Crystal	Space group	Case	Functional	Remark	Result
monoclinic zirconium oxide	-	Ti incorporated on the Zr sublattice neighboring an O vacancy, charge +1, spin 1/2, on the O site with 3 Zr at a mean 2.09 Å, about C1 symmetry, nucleus: Zr with 7 O at 2.07 to 2.31 Å, 3.34 Å from the atom with the most spin	DD-PBE0 on HSE06 geometries	not checked against measurements	CQ(⁹¹Zr) -32.6 MHz
hafnium zirconate (HfZrO4)	#7	Mn incorporated on the Hf sublattice, polar orthorhombic phase, Hf and Zr in alternate (001) planes, charge 0, spin 3/2, about C1 symmetry, nucleus: Zr with 7 O at 2.03 to 2.31 Å, 3.38 Å from the atom with the most spin	r2SCAN on HSE06 geometries	not checked against measurements	CQ(⁹¹Zr) -25.7 MHz
ZrSiO4	I41/amd	N on O's site next to N on O's site, charge +1, spin 1/2, about C1 symmetry, nucleus: Zr with 7 O at 2.10 to 2.29 Å and 1 N at 2.43 Å, 3.3 Å from the atom with the most spin	HSE06	a lower, rearranged state exists	CQ(⁹¹Zr) -30.1 MHz; nuclear quadrupole coupling asymmetry η 0.75; net spin within the atom's Voronoi cell 0.031 electrons; s-projected spin magnetization within the atom's PAW sphere 0.005 electrons; atomic p spin population ρp (PAW sphere) 0.003 electrons; d contribution to the site's PAW-sphere spin magnetisation 0.016 electrons